Calculated properties

At the hybrid DFT (HSE06) level, Y3CuSnS7 (P63) ((0001) plane strained biaxially by +3%) shows a calculated direct gap Eg,dir of 2.866 eV.
According to DFT (r2SCAN), ordered Ba0.25Ca0.75Se (Cmmm) (at the lattice parameters of BaCa3S4) (remark: without LO-TO splitting) has a highest-frequency Γ mode without LO–TO splitting of 263 cm^-1.
At the DFT (r2SCAN) level, VW2N3 (P-62c) shows a transverse sound velocity vt of the polycrystalline aggregate of 4.240 km s⁻¹ and an elastic Debye temperature θD of 657.0 K.
In the lab, unstrained PbTe (Fm-3m) shows an electronic permittivity of 33 (300 K) and a refractive index of 5.5 (infrared, over 3.5-40 um). According to DFT (r2SCAN), rock-salt PbTe (ε = +3.6% along [111], all other strain components zero) (remark: doubtful) has a direction-averaged optical dielectric constant of 21.67 and a polarization-averaged long-wavelength refractive index of 4.655.
At the HISS level, In2GaAl2Sb5 (R3m) shows a calculated E_gap of 0.92 eV.
At the GAM level, InGa3AlSb5 (R3m) ((0001) plane strained biaxially by +2%) shows an E(ε) − E(0) of 6.497 meV atom⁻¹ and an average of the two in-plane principal stresses (tension taken as positive) of 1.620 GPa.
According to PBE0, ScInGaN3 (P3m1) has a calculated direct gap Eg,dir of 3.572 eV.
According to LDA+U, MgZnHgCl6 (Cm) (remark: doubtful) has a reciprocal of the direction-averaged inverse hole effective mass of 1.029 m₀.
According to WC, Mg3BN3 (P4/mmm) has a calculated direct gap Eg,dir of 0.465 eV.
According to rVV10, MoN2F4 (P-1) has a ΔEf of -1.72 eV per atom.
At the DFT (r2SCAN) level, RuRhPtAl3 (Amm2) ((001) plane strained biaxially by +3%) shows an a-axis length of 3.177 Å, a unit cell dimension b of 4.303 Å, a length of lattice vector c of 12.26 Å, a theoretical density of 9.508 g/cm^3, an average nearest-neighbor distance of 2.574 Å and a distance from rhodium to the closest atom in its first coordination shell of 2.566 Å.
At the PET-OMat-S (machine-learned potential) level, MnAlSn (Pnma) (-0.8% biaxial strain in the (001) plane) shows a V/N of 15.7 Å^3/atom.
At the evGW@r2SCAN level, SiTe (Cmc21) ((010) plane strained biaxially by -2%) shows a calculated direct gap Eg,dir of 1.203 eV.
At the hybrid DFT (HSE06) level, BaSr2ZrAl2O9 (P-3m1) shows a ΔEf of -2.77 eV per atom.
At the rVV10 level, P2S3 (Pnma) (remark: without LO-TO splitting) shows a highest-frequency Γ mode without LO–TO splitting of 489 cm^-1.
At the DFT-PBEsol level, LaRu2SiAs (I4mm) shows a mean density of states in a window of roughly ±0.2 eV centred on EF of 0.449 states/eV per atom, an isotropic shear modulus μ (Hill approximation) of 84.88 GPa, a Hill-averaged Young's modulus of 211.9 GPa, a single-crystal elastic constant C11 of 269.1 GPa, a single-crystal elastic constant C12 of 118.2 GPa and a single-crystal elastic constant C13 of 84.08 GPa.
According to MS2, CaPtH4 (Immm) (remark: doubtful: it includes the strain energy of another functional's geometry) has a ΔEf of -0.47 eV per atom.
At the HSE03 level, Ta2CuPdAl2 (C2/m) shows a lowest zone-centre optic mode frequency (negative when imaginary) of 78.21 cm^-1.
At the PET-OMat-S (machine-learned potential) level, Li3ScBi2 (P-3m1) shows an isotropic shear modulus μ (Hill approximation) of 24.63 GPa, a Hill-averaged Young's modulus of 60.83 GPa, a single-crystal elastic constant C11 of 76.54 GPa, a single-crystal elastic constant C12 of 18.90 GPa, a single-crystal elastic constant C13 of 22.26 GPa and a single-crystal elastic constant C33 of 64.43 GPa.
According to PET-OMat-S (machine-learned potential), Ti6Nb2VZn3 (Cmmm) (+1.2% biaxial strain in the (001) plane) has a lowest zone-centre optic mode frequency (negative when imaginary) of 51.23 cm^-1.
At the DFT-PBEsol level, LiRuF6 (P312) (remark: doubtful) shows an electron band mass of 5.26 m₀.
At the DFT-PBEsol level, Na3VH6 (R-3) shows a ΔEf of -0.08 eV per atom.
According to r2SCAN+D3(BJ), Al2SnSe (I-42d) has a lowest zone-centre optic mode frequency (negative when imaginary) of 69.79 cm^-1, a direction-averaged optical dielectric constant of 11.06 and a polarization-averaged long-wavelength refractive index of 3.326.
According to DFT (r2SCAN), CuHf2Sb3 (P-4m2) has a ΔEf of -0.39 eV per atom.